DFT results

formula; system; method; remark; result
Al(N(CH3)2)3 adsorbed on Al/Ni-terminated NiAl(110) precovered with 2.4 dmap per nm²; 1.64 nm² cell, dmap: 1-dimethylamino-2-propoxide; rev-vdW-DF2; "the surface itself rearranges; the layer rearranges into a higher form than its reference, and a lower one may exist; the layer has a lower arrangement that the search missed"; "net atoms-in-molecules (AIM) charge of the adsorbate -0.36 e; ΔΦ_ads 0.44 eV; harmonic ν_max of the adsorbate 3040 cm^-1"
Al(N(CH3)2)3 adsorbed on Al-terminated θ-CuAl2(001) precovered with 2.2 hfac per nm²; 1.83 nm² cell, hfac: hexafluoroacetylacetonate; rev-vdW-DF2; "the surface itself rearranges; the layer rearranges into a higher form than its reference, and a lower one may exist; the layer has a lower arrangement that the search missed; the search may have missed a lower arrangement of the layer"; "net atoms-in-molecules (AIM) charge of the adsorbate 0.00 e; ΔΦ_ads -0.43 eV; harmonic ν_max of the adsorbate 3109 cm^-1"
HfCp2Me2 adsorbed on bare θ-TaN(0001), ending in Ta; coverage 1.12 per nm², intact; r²SCAN+rVV10; "partly dissociated, with a bond stretched by over 18%; the surface is metastable, as it has a lower form; at best metastable, as a reacted form is lower in r2SCAN+rVV10"; "net QTAIM charge of the adsorbate -3.37 e; change in work function on adsorption (ΔΦ) -2.01 eV"
CCCC(C)O adsorbed on Al/Cu-terminated η2-CuAl(001) (axes b < c < a); -; rev-vdW-DF2; the surface itself rearranges; "net atoms-in-molecules (AIM) charge of the adsorbate -3.65 e; adsorption-induced work function shift Δφ for a surface area of 1.23 nm² per adsorbate 0.75 eV; harmonic ν_max of the adsorbate 1758 cm^-1"
N2/Ir(111) precovered with hfac at a density of 1.9 nm⁻²; 1.61 nm² cell, hfac: hexafluoroacetylacetonate; rev-vdW-DF2; -; "net atoms-in-molecules (AIM) charge of the adsorbate -0.12 e; ΔΦ_ads -0.04 eV; harmonic ν_max of the adsorbate 2176 cm^-1"
O3 adsorbed on Ru(0001) precovered with 2.9 CH2CHCH2 per nm²; 1.02 nm² cell; rev-vdW-DF2; "a stray imaginary mode, so a lower structure may lie near; an adsorbed state may be short-lived; it may split as it lands"; "net atoms-in-molecules (AIM) charge of the adsorbate -1.08 e; ΔΦ_ads 0.47 eV; harmonic ν_max of the adsorbate 670 cm^-1"
SiH2I adsorbed on the Ni/Si-terminated (111) surface of NiSi precovered with 0.6 iPr-dad per nm²; 1.54 nm² cell, iPr-dad: 1,4-diisopropyl-1,4-diazabutadiene; rev-vdW-DF2; -; "net atoms-in-molecules (AIM) charge of the adsorbate -0.19 e; ΔΦ_ads 0.19 eV; harmonic ν_max of the adsorbate 2138 cm^-1"
SiH2Cl2/F-covered AlN(0001), 3 F per 4 top Al; non-dissociative adsorption, θ = 1.00 nm⁻²; r²SCAN+rVV10; "the slab has an unscreened polarization field; at best metastable, as a reacted form is lower in r2SCAN+rVV10; a bond of the surface opens"; "net QTAIM charge of the adsorbate 0.07 e; adsorption-induced vacuum level shift 0.23 eV"
SiH4 adsorbed on Ni-terminated δ-Ni2Si(100) (axes b < a < c) precovered with 2.9 CH2CHCH2 per nm²; 1.05 nm² cell; rev-vdW-DF2; the layer rearranges into a higher form than its reference, and a lower one may exist; "net atoms-in-molecules (AIM) charge of the adsorbate -0.06 e; ΔΦ_ads 0.05 eV; harmonic ν_max of the adsorbate 2145 cm^-1"
acetylacetone (enol) adsorbed on bare anatase TiO2(001); non-dissociative adsorption, θ = 0.78 nm⁻²; r²SCAN+rVV10; "the real surface's reconstruction is left out; the surface is metastable, as it has a lower form; at best metastable, as a reacted form is lower in r2SCAN+rVV10; a bond of the surface opens"; "net QTAIM charge of the adsorbate 0.06 e; adsorption-induced vacuum level shift -0.37 eV"
CHCHCH adsorbed on Rh(100); -; rev-vdW-DF2; -; "net atoms-in-molecules (AIM) charge of the adsorbate -0.35 e; adsorption-induced work function shift Δφ for a surface area of 1.16 nm² per adsorbate -0.41 eV; harmonic ν_max of the adsorbate 2994 cm^-1"
Br adatom on Mo(321) precovered with 6.3 Br atoms per nm²; slab area 1.11 × 10⁻¹⁴ cm² per cell; rev-vdW-DF2; -; "net atoms-in-molecules (AIM) charge of the adsorbate -0.47 e; ΔΦ_ads 0.11 eV; harmonic ν_max of the adsorbate 168 cm^-1"